Compound	Functional	Remark	Log10 of the forward rate constant in s⁻¹ (200 °C)	Log10 of the forward rate constant in s⁻¹ (300 °C)	Log10 of the forward rate constant in s⁻¹ (400 °C)	Log10 of the backward rate constant in s⁻¹ (300 °C, per site at unit coverages)	Log10 of the reaction probability per collision from the gas (300 °C)
the reaction CHCCHCCCHCHO* → CHCCHCCCHCO* + H* on Ru(10-11)	harmonic transition-state theory on optB88-vdW//rev-vdW-DF2	the same calculation in rev-vdW-DF2 missed its lab check on barriers	12.0	12.1	12.3	6.9	0.0